formula & symmetry & functional & result \\
\hline
AlTe & C2/m & r2SCAN+rVV10 & effective mass of electrons 0.61 mₑ \\
CaZnAs & C2/m & r2SCAN & effective mass of electrons 0.40 mₑ \\
C19H12ClN5O2S & P-1 & r2SCAN+rVV10 & energy above the ground-state hull 327 meV/atom; cohesive energy 5.22 eV per atom; density 1.63 g cm⁻³ \\
Ag2Au5Zn5 & C2/m & r2SCAN & reflectance at a wavelength of 450 nm 70 %; reflectance at a wavelength of 550 nm 73 %; reflectance at a wavelength of 633 nm 78 %; reflectance at a wavelength of 650 nm 79 % \\
Ta$_{3}$MoMn$_{2}$ & P4/mmm & r2SCAN & V$_{zz}$(Mo) 3.77 ×10²¹ V/m²; EFG asymmetry parameter η at the Mo site 0.00; Mo quadrupolar coupling constant C$_{Q}$ (absolute value) 2.01 MHz; highest ν$_{NQR}$(Mo) 0.602 MHz; V$_{zz}$(Mn) -1.74 ×10²¹ V/m²; EFG asymmetry parameter η at the Mn site 0.00 \\
MgNb$_{4}$VO$_{12}$ & P1 & r2SCAN+U & electron effective mass at 14° from [011] 1.4 mₑ; electron mass in a direction 7° away from the perpendicular to the b–c plane 2.9 mₑ; electron effective mass at 22° from the normal to the ac plane 3.8 mₑ \\
CuIn$_{2}$S$_{3}$Cl & R$\bar{3}$m & r2SCAN & energy above the ground-state hull 16 meV/atom; cohesive energy 3.49 eV per atom; density 4.64 g cm⁻³ \\
Sr$_{2}$Ga & C2/m & r2SCAN & heat of formation -0.3 eV per atom \\
ZnMn$_{2}$Se$_{4}$ & Fd$\bar{3}$m & r2SCAN & saturation magnetization 0.62 T; spin polarisation at the Fermi level 100 % \\
CaNiMoO(PO$_{4}$)$_{2}$ & Pnma & r2SCAN+U & m(Ni) 1.70 Bohr magnetons; m(Mo) -0.96 Bohr magnetons \\
Ba$_{6}$SrIr & C2/c & r2SCAN & bulk modulus B 9 GPa \\
InAlSb$_{2}$ & I$\bar{4}$2d & r2SCAN+rVV10 & ∂E$_{g}$/∂p 139 meV/GPa; calculated volume deformation potential of the band gap a$_{V}$ -7.19 eV; calculated direct band gap deformation potential ∂E$_{g}$,dir/∂ln V -7.19 eV; K 51.8 GPa \\